{"compound": "SrGa2Al2", "space_group": "Imm2", "system": "(010) surface, 8.9 Å film", "method": "PET-OMAD-S (machine-learned potential)", "specific surface energy [J m⁻²]": 0.72}
{"compound": "ordered AlP0.5As0.5 (11-20) surface", "space_group": "R3m", "system": "9.9 Å thick", "method": "PET-OMat-S+D3(BJ) (machine-learned potential)", "specific surface energy [J m⁻²]": 1.04}
{"compound": "B1 PbS (001) surface", "system": "15.0 Å thick", "method": "r²SCAN", "specific surface energy [J m⁻²]": 0.25}
{"compound": "zinc-blende InSb (110) surface", "system": "13.9 Å thick", "method": "r²SCAN", "specific surface energy [J m⁻²]": 0.44}